Calculated properties

With r²SCAN+rVV10, we obtain for the reaction Ru(chd)(CO)3 → Ru(CO)3* + chd* (Ru(chd)(CO)3 = tricarbonyl(1,3-cyclohexadiene)ruthenium) at a full inhibitor layer of 3-hexyne (bound by hexyne → C6H9* + ½ H2; 2.7 per nm²), less one molecule per cell, on Cu (111), bare (1.48 nm² cell) (remark: the inhibitors move aside, over an unknown barrier) a shortest reacting Ru–C bond distance in the transition-state structure, of 4 of 3.12 Å, a longest reacting Ru–C distance at the TS (of 4) of 4.07 Å, a length of the reacting Ru–Cu bond in the transition-state structure of 2.60 Å and a length of the reacting C–Cu bond in the transition-state structure of 4.70 Å.
With r²SCAN+rVV10, we obtain for the reaction [C6H5N]H* + Hf(NMe2)4 → [C6H5N]Hf(NMe2)3* + HNMe2 (Hf(NMe2)4 = tetrakis(dimethylamido)hafnium) at a full inhibitor layer of aniline (bound by aniline + OH* → C6H6N* + H2O; 3.3 per nm²) on hexagonal La2O3(0001) surface with a hydroxyl density of 10.0 OH/nm² (1.20 nm² cell) (remark: an unconfirmed saddle; other bonds change too; the slab has a lower form; the surface has many forms, and lower ones may exist) a q_B(reacting H, TS) from Bader charge analysis of 0.45 e and a q_B(reacting Hf, TS) from Bader charge analysis of 2.39 e.
With optB88-vdW//r²SCAN+rVV10, we obtain for the reaction PH2(tBu) → PH(tBu)* + H* (PH2(tBu) = (tert-butyl)phosphine) on Cl-terminated Si0.5Ge0.5(100)-(2×1) (one Cl per dimer atom) (1.22 nm² cell) (remark: r2SCAN+rVV10 missed its lab check on barriers; a lower, reacted state exists; one random arrangement of the alloy) an activation energy E_a referenced to the adsorbed state of 1.07 eV.
With rev-vdW-DF2//r²SCAN+rVV10, we obtain for tetrakis(dimethylamido)hafnium adsorbed on bare tetragonal W2N(001), of the β-Mo2N type (1.46 nm² cell) (remark: not checked against measurements; its electronic state is in doubt; the slab has a lower form) a molecular E_ads, negative for exothermic adsorption of -4.08 eV.
With transition-state theory on r²SCAN+rVV10, we obtain for the reaction N-H* + MoOCl4 → N-MoOCl3* + HCl on NH/TiN(111) (1 ML, adsorbed at the next-layer N sites) (0.93 nm² cell, gas at 10 Pa) (remark: not checked against measurements; the path was followed in a higher electronic state) an E_a,des of the gaseous product at 250 °C (Arrhenius) of 0.39 eV, a log10 of the frequency factor for desorption of the gaseous product in s⁻¹ at 250 °C of 14.8 and a base-10 logarithm of the product desorption rate constant in s⁻¹ at 250 °C of 11.0.
With transition-state theory on rev-vdW-DF2//r²SCAN+rVV10, we obtain for HfCl4 adsorbed on α-cristobalite SiO2(101) surface with 4.9 OCH3 groups per nm² (1.63 nm² cell, gas at 10 Pa) (remark: not checked against measurements) a log10(equilibrium coverage) of the molecularly adsorbed species at 250 °C, as a fraction of sites and with reactions neglected of -6.9.
With transition-state theory on rev-vdW-DF2//r²SCAN+rVV10, we obtain for the reaction C2H5S2* → C2H5S* + S* at a full inhibitor layer of 1,2-ethanedithiol (bound by ethanedithiol → C2H5S2* + ½ H2; 3.4 per nm²) on bare W(110) (1.48 nm² cell) (remark: r2SCAN+rVV10 missed its lab check on layers' densities and losses; faster ways of decomposing weren't searched; the product can fall back, so it assumes a further step that takes 1 s; the products may lie far above their lowest places; with estimated vibrations) a log10 of the net rate per site in s⁻¹ at 150 °C, ignoring competing reactions of 9.1, a log10 of the net rate per site in s⁻¹ at 250 °C, ignoring competing reactions of 7.3, a log10 of the net rate per site in s⁻¹ at 350 °C, ignoring competing reactions of 6.1 and a log10 of the net rate per site in s⁻¹ at 450 °C, ignoring competing reactions of 5.2.
Calculations on the reaction HfCl4 → HfCl3* + Cl* at a full inhibitor layer of pinacolborane (bound by HBpin + H* → BC6H12O2* + H2; 3.3 per nm²), less one molecule per cell, on amorphous HfO2 film surface with an areal OH density of 6.7/nm² (1.19 nm² cell) with r²SCAN+rVV10 (remark: not checked against measurements; one patch of a glass that a learned potential made) yield a ΔE_rxn (separated reactants → adsorbed products) of -1.32 eV.